Formula  Symmetry  System  Method  Remark  Result  lab value
3R-WS2  R3m  -  r²SCAN+rVV10  -  computed bandgap energy 1.00 eV  optical gap = 2.07 eV (3R)
Nb2TaTiC4  P4mm, tetragonal  -  DFT-LDA  -  N(E) within ~0.4 eV of EF 0.340 states/eV per atom  -
GaInNSb  P3m1, trigonal  -  DFT (PBEsol)  -  lattice parameter a 3.875 Å; unit-cell edge length c 6.588 Å  -
hexagonal diamond Sn  P63/mmc  (10-10) surface, 8.0 Å film, hydrogen-capped  r2SCAN meta-GGA  -  electron affinity χ 3.75 eV  -
zirconium(IV) oxide  P42/nmc, tetragonal  (101) surface, 11.8 Å thick  r2SCAN meta-GGA  -  ⟨dNN⟩ 2.067 Å; slab thickness d between the centres of the outermost atoms 10.52 Å; minimum nearest-neighbour distance 2.036 Å  -
ordered Cd0.5Zn0.5Te  R3m, rhombohedral  tellurium-site antimony (next to 3 Cd and 1 Zn), sublattice concentration 1/14  DFT (PBE)  -  lattice parameter a 4.497 Å; unit-cell edge length c 22.42 Å; average of the 4 shortest interatomic distances from the doping site 2.728 Å; atomic volume change ΔΩ/Ω0 -0.259 %  -
Sn2MgO3  P21/m, monoclinic  (010) surface, 6.0 Å thick  DFT (PBEsol)  doubtful: it includes the strain energy of another functional's geometry  E_surf 0.58 J/m2  -
AlGa7N8  F-43m  -  DFT (PBE)  -  mixing enthalpy with respect to F-43m AlN and F-43m GaN 2.432 meV/atom  -
ordered In0.4Al0.6As  R3m, rhombohedral  -  DFT-LDA  -  lattice parameter a 4.101 Å; unit-cell edge length c 50.30 Å  -
In2SbI  P63mc, hexagonal  two-dimensional structure, 1L nanosheet  HSE06@PBE  doubtful  electron affinity χ 3.69 eV  -
SnHf2SiO8  I-4m2, tetragonal  hafnium-site tantalum (4-fold site), sublattice concentration 1/4  DFT (PBEsol)  -  lattice parameter a 6.646 Å; unit-cell edge length c 6.415 Å; average of the 4 shortest interatomic distances from the doping site 1.982 Å; atomic volume change ΔΩ/Ω0 -0.206 %  -
MgSiSb2  Pna21, orthorhombic  (010) surface, 9.0 Å thick  HSE06@PBE  -  computed smallest valence-to-conduction band gap at the same k-point 1.489 eV  -